Simulation summary

H2LiO4V(101) (#5) / r2SCAN+rVV10 / ionisation energy: 7.45 eV
Cs2Te3Ti(201) (#63) / r2SCAN+rVV10 / ionisation energy: 4.33 eV
Bi2NiO4(001) (#130), no spin / r2SCAN+U / ionisation energy: 4.99 eV
AgAsBa2Li2Te2(0001) (#194) / r2SCAN+rVV10 / ionisation energy: 3.80 eV
B2S3 (Cc), (010) surface / r²SCAN / ionisation energy: 6.10 eV
O8Pa3Rb(0001) (#164) / r2SCAN+rVV10 / ionisation energy: 1.38 eV
Ca2O3Zn(310) (#36) / r²SCAN / ionisation energy: 4.01 eV
TlLa2AlTa2O10 (C2/c), (100) surface / r²SCAN / ionisation energy: 5.83 eV
Be8BCl3F16 (P2), (100) surface / r²SCAN / ionisation energy: 8.01 eV
Gd3NO5Si(110) (#36) / r²SCAN / ionisation energy: 4.36 eV
O5SiTl2(101) (#58) / r²SCAN / ionisation energy: 7.16 eV
Al2MgTe4(001) (#121) / r2SCAN+rVV10 / ionisation energy: 5.12 eV
Ga4O16V7(0001) (#166) / r²SCAN / ionisation energy: 3.86 eV
AgBi2O4(001) (#130) / r²SCAN / ionisation energy: 4.52 eV
O5Sc2Sr2(100) (#12) / r²SCAN / ionisation energy: 4.59 eV
Be4Se5Zn(001) (#4) / r2SCAN+rVV10 / ionisation energy: 6.17 eV